Simulation summary

PW6B95-D3(BJ)//ωB97X-D3(BJ) (ωB97X-V for some structures) run on gas-phase reaction MoO2Br2 + Si(NH2)4 → MoO(OSi(NH2)3)(NH2)Br2, second reactant: a molecular model of an amino group; surface modeled: silicon nitride (remark: not checked against measurements; another of the model's groups binds in the highest saddle, which may lie too low) finished: enthalpy of the singlet transition state relative to the separated reactants at 298 K = -21.2 kJ mol⁻¹
r²SCAN-D4//PBE0-D3(BJ) run on gas-phase reaction Al(N(CH3)2)(C2H5)2 → AlH(N(CH3)2)(C2H5) + C2H4 (remark: the same calculation in ωB97M-V missed its lab check on main-group barriers) finished: ΔH‡(298 K), single step = 142.1 kJ mol⁻¹
PW6B95-D3(BJ)//ωB97X-D3(BJ) run on gas-phase ligand-exchange reaction Co(CH2CHCH2)(CO)3 + SiH2Cl2 → CoCl(CO)3 + SiH2ClCH2CHCH2 (remark: not checked against measurements; part of the path wasn't followed, so the barrier may be higher) finished: enthalpy of the singlet transition state relative to the separated reactants at 298 K = 116.9 kJ mol⁻¹
ωB97M-V//PBE0-D3(BJ) run on gas-phase reaction B(NEt2)3 + H2S → B(NEt2)2(SH) + HNEt2 (remark: not checked against measurements; the barrier from the reactants' complex may be much higher) finished: HTS − ΣH(separated reactants) at 298 K, one step = 69.2 kJ mol⁻¹, ΔG‡ (298 K, 1 bar), one step, relative to separated reactants = 117 kJ mol⁻¹, ΔG‡ (500 K, 1 bar), one step, relative to separated reactants = 148 kJ mol⁻¹, ΔG‡ (700 K, 1 bar), one step, relative to separated reactants = 178 kJ mol⁻¹
r²SCAN-D4//ωB97M-V run on gas-phase reaction Ga(OtBu)3 + HF → GaF(OtBu)2 + tBuOH (remark: not checked against measurements; the saddle lies below the separated products; the reactants first form a complex; the barrier from the reactants' complex may be much higher) finished: HTS − ΣH(separated reactants) at 298 K, one step = -59.3 kJ mol⁻¹
ωB97M-V run on gas-phase reaction Fe(acac)2 + H2O → Fe(OH)(acac) + Hacac, acac: acetylacetonato (remark: not checked against measurements; the saddle lies below the separated products; the barrier from the reactants' complex may be much higher) finished: HTS − ΣH(separated reactants) at 298 K, one step = 20.5 kJ mol⁻¹, ΔG‡ (298 K, 1 bar), one step, relative to separated reactants = 59 kJ mol⁻¹, ΔG‡ (500 K, 1 bar), one step, relative to separated reactants = 87 kJ mol⁻¹, ΔG‡ (700 K, 1 bar), one step, relative to separated reactants = 115 kJ mol⁻¹, activation entropy at 298 K and 1 bar for a single step, relative to separated reactants = -129 J/(mol K)
PW6B95-D3(BJ)//ωB97X-D3(BJ) run on gas-phase abstraction Cu(iPr-amd) + H → Cu(CH3CH(CH3)NC(CH2)NCH(CH3)CH3) + H2, iPr-amd: N,N'-diisopropylacetamidinate (remark: the same calculation in ωB97M-V missed its lab check on activation energies) finished: doublet TS enthalpy relative to isolated reactants (T = 298 K) = 20.9 kJ mol⁻¹
ωB97M-V//PBE0-D3(BJ) run on gas-phase reaction PH3 + HF → PH2F + H2 (remark: not checked against measurements; the barrier from the reactants' complex may be much higher) finished: HTS − ΣH(separated reactants) at 298 K, one step = 254.8 kJ mol⁻¹, ΔG‡ (298 K, 1 bar), one step, relative to separated reactants = 288 kJ mol⁻¹, ΔG‡ (500 K, 1 bar), one step, relative to separated reactants = 312 kJ mol⁻¹, ΔG‡ (700 K, 1 bar), one step, relative to separated reactants = 336 kJ mol⁻¹
PW6B95-D3(BJ)//ωB97X-D3(BJ) run on the gas-phase reaction Hf(CH3O)(MeCp)2(CH3) + Si(NH2)4 → Hf(NHSi(NH2)3)(CH3O)(MeCp)2 + CH4, second reactant: a molecular model of an amino group; surface modeled: silicon nitride (remark: not checked against measurements) finished: enthalpy of the singlet transition state relative to the separated reactants at 298 K = 67.4 kJ mol⁻¹
PBE0-D3(BJ) run on gas-phase reaction Mo(MeCp)(CO)2(NO) + NH3 → Mo(NH2)(CO)2(NO) + MeCpH (remark: not checked against measurements; the saddle lies below the separated products; the barrier from the reactants' complex may be much higher) finished: HTS − ΣH(separated reactants) at 298 K, one step = 141.4 kJ mol⁻¹, activation entropy at 298 K and 1 bar for a single step, relative to separated reactants = -149 J/(mol K)
r²SCAN-D4//ωB97X-D3(BJ) run on the gas-phase silylation WCl5 + SiH4 → W(SiH3)Cl4 + HCl (remark: not checked against measurements; strong spin-orbit coupling is left out) finished: doublet TS enthalpy relative to isolated reactants (T = 298 K) = 100.4 kJ mol⁻¹
ωB97M-V//ωB97X-D3(BJ) run on gas-phase protolysis MoCp(CO)2(NO) + N2H4 → Mo(NH2NH)(CO)2(NO) + CpH (remark: this method missed its lab check on activation energies; the saddle lies below the separated products) finished: enthalpy of the singlet transition state relative to the separated reactants at 298 K = 123.2 kJ mol⁻¹
r²SCAN+rVV10//PBE0-D3(BJ) run on gas-phase reaction cyclo[C(CH(CH3)2)CH2CH2C(CH3)CHCH] → cyclo[C(C(CH3)2)CH2CHC(CH3)CHCH] + H2 (remark: the same calculation in ωB97M-V missed its lab check on main-group barriers) finished: ΔH‡(298 K), single step = 404.2 kJ mol⁻¹
PBE0-D3(BJ)//ωB97X-D3(BJ) run on gas-phase reaction SiCl3(CH2CH2CH3) + Si(OCH3)(OSiH3)3 → SiCl2(OCH3)(CH2CH2CH3) + SiCl(OSiH3)3, second reactant: a molecular model of a methoxy group; surface modeled: silica (remark: not checked against measurements; part of the path wasn't followed, so the barrier may be higher) finished: enthalpy of the singlet transition state relative to the separated reactants at 298 K = 91.5 kJ mol⁻¹
ωB97M(2)//PBE0-D3(BJ) run on gas-phase reaction Sb(NEtMe)3 → SbH(NEtMe)2 + MeN=CHMe (remark: not checked against measurements) finished: one-step activation enthalpy at 298 K = 246.5 kJ mol⁻¹
ωB97M-V//ωB97X-D3(BJ) run on gas-phase reaction of RhCl(CO)2 with SiH2Cl2 giving the oxidative-addition product Rh(SiH2Cl)Cl2(CO)2 (remark: this method missed its lab check on activation energies) finished: enthalpy of the singlet transition state relative to the separated reactants at 298 K = -32.2 kJ mol⁻¹
PBE0-D3(BJ)//ωB97X-D3(BJ) run on gas-phase reaction HfCpCl3 + SiH(NH2)3 → HfHCl3 + Si(NH2)3(cyclo[CHCHCHCHCH]), second reactant: a molecular model of a hydride on nitride; surface modeled: silicon nitride (remark: not checked against measurements; the saddle lies below the separated products; another of the model's groups binds in the highest saddle, which may lie too low) finished: enthalpy of the singlet transition state relative to the separated reactants at 298 K = 114.3 kJ mol⁻¹
PBE0-D3(BJ) run on gas-phase reaction TeCl2 + H2O → TeCl(OH) + HCl (remark: not checked against measurements; the saddle lies below the separated products; the barrier from the reactants' complex may be much higher) finished: HTS − ΣH(separated reactants) at 298 K, one step = 43.9 kJ mol⁻¹, activation entropy at 298 K and 1 bar for a single step, relative to separated reactants = -145 J/(mol K)
r²SCAN-D4//ωB97X-D3(BJ) run on the gas-phase reaction Ru(cyclo[CHCHCHCHN])(EtCp) + SiH(NH2)3 → RuH(cyclo[CHCHCHCHN]) + Si(NH2)3(cyclo[C(CH2CH3)CHCHCHCH]), second reactant: a molecular model of a hydride on nitride; surface modeled: silicon nitride (remark: not checked against measurements; the saddle lies below the separated products; another of the model's groups binds in the highest saddle, which may lie too low) finished: enthalpy of the singlet transition state relative to the separated reactants at 298 K = 190.0 kJ mol⁻¹
rev-vdW-DF2//ωB97M-V run on gas-phase reaction Ru(CH2CHCH2)2(cod) → RuH(CH2CHCH2)(cod) + CH2CCH2, cod: 1,5-cyclooctadiene (remark: the same calculation in ωB97M-V missed its lab check on main-group barriers; the saddle lies below the separated products; a bond opens before this saddle, over an unknown barrier) finished: ΔH‡(298 K), single step = 128.0 kJ mol⁻¹
ωB97M(2)//PBE0-D3(BJ) run on gas-phase reaction AlH3(NMe3) + NH3 → AlH2(NH2)(NMe3) + H2 (remark: not checked against measurements; the barrier from the reactants' complex may be much higher) finished: HTS − ΣH(separated reactants) at 298 K, one step = 77.0 kJ mol⁻¹
PW6B95-D3(BJ)//ωB97X-D3(BJ) run on the gas-phase reaction HfCl4 + cyclo[OSiH2OSiH2OSiH2] → Hf(OSiH2OSiH2OSiH2Cl)Cl3, second reactant: a molecular model of a siloxane ring of three Si; surface modeled: silica (remark: not checked against measurements) finished: enthalpy of the singlet transition state relative to the separated reactants at 298 K = 37.2 kJ mol⁻¹
r²SCAN-D4//PBE0-D3(BJ) run on gas-phase reaction SnH3(iPr) → SnH2 + C3H8 (remark: not checked against measurements) finished: one-step activation enthalpy at 298 K = 190.8 kJ mol⁻¹
ωB97M-V//ωB97X-D3(BJ) run on gas-phase reaction WF6 + cyclo[OSiH2OSiH2OSiH2OSiH2] → W(OSiH2OSiH2OSiH2OSiH2F)F5, second reactant: a molecular model of a siloxane ring of four Si; surface modeled: silica (remark: not checked against measurements; part of the path wasn't followed, so the barrier may be higher) finished: enthalpy of the singlet transition state relative to the separated reactants at 298 K = 69.9 kJ mol⁻¹
ωB97M-V//PBE0-D3(BJ) run on gas-phase reaction GaH3 + NH3 → GaH2(NH2) + H2 (remark: not checked against measurements; the barrier from the reactants' complex may be much higher) finished: HTS − ΣH(separated reactants) at 298 K, one step = 66.0 kJ mol⁻¹, ΔG‡ (298 K, 1 bar), one step, relative to separated reactants = 106 kJ mol⁻¹, ΔG‡ (500 K, 1 bar), one step, relative to separated reactants = 133 kJ mol⁻¹, ΔG‡ (700 K, 1 bar), one step, relative to separated reactants = 159 kJ mol⁻¹
r²SCAN-D4//PBE0-D3(BJ) run on gas-phase reaction SnH3(iPr) → SnH4 + propene (remark: not checked against measurements) finished: one-step activation enthalpy at 298 K = 323.4 kJ mol⁻¹
ωB97M-V//PBE0-D3(BJ) run on gas-phase reaction SnH3(NEtMe) → SnH4 + MeN=CHMe (remark: not checked against measurements) finished: one-step activation enthalpy at 298 K = 249.9 kJ mol⁻¹, one-step activation free energy at 298 K and 1 bar = 252 kJ mol⁻¹, one-step activation free energy at 500 K and 1 bar = 253 kJ mol⁻¹, one-step activation free energy at 700 K and 1 bar = 253 kJ mol⁻¹
PBE0-D3(BJ)//ωB97X-D3(BJ) run on gas-phase oxidative addition Ir(EtCp) + CH3OH → IrH(CH3O)(EtCp) (remark: the same calculation in ωB97M-V missed its lab check on activation energies; strong spin-orbit coupling is left out) finished: activation enthalpy ΔH‡ at 298 K for the triplet pathway from isolated reactants = -42.8 kJ mol⁻¹
r²SCAN-D4//ωB97X-D3(BJ) run on homogeneous gas-phase protolytic reaction between ZrF4 and HCOOH producing Zr(HCOO)F3 and HF (remark: the same calculation in ωB97M-V missed its lab check on activation energies; the saddle lies below the separated products) finished: enthalpy of the singlet transition state relative to the separated reactants at 298 K = -17.5 kJ mol⁻¹
ωB97M-V//PBE0-D3(BJ) run on the gas-phase reaction Hf(OtBu)4 + HF → HfF(OtBu)3 + tBuOH (remark: not checked against measurements; the saddle lies below the separated products; the reactants first form a complex; the barrier from the reactants' complex may be much higher) finished: HTS − ΣH(separated reactants) at 298 K, one step = -49.5 kJ mol⁻¹, ΔG‡ (298 K, 1 bar), one step, relative to separated reactants = 4 kJ mol⁻¹, ΔG‡ (500 K, 1 bar), one step, relative to separated reactants = 42 kJ mol⁻¹, ΔG‡ (700 K, 1 bar), one step, relative to separated reactants = 79 kJ mol⁻¹
PBE0-D3(BJ)//ωB97X-D3(BJ) run on the gas-phase abstraction CuI + H → Cu + HI (remark: the same calculation in ωB97M-V missed its lab check on activation energies; the saddle lies below the separated products) finished: doublet TS enthalpy relative to isolated reactants (T = 298 K) = -56.2 kJ mol⁻¹
r²SCAN-D4//PBE0-D3(BJ) run on the gas-phase reaction SiH2Br2 + NH3 → SiH2Br(NH2) + HBr (remark: not checked against measurements; the saddle lies below the separated products; the barrier from the reactants' complex may be much higher) finished: HTS − ΣH(separated reactants) at 298 K, one step = 9.8 kJ mol⁻¹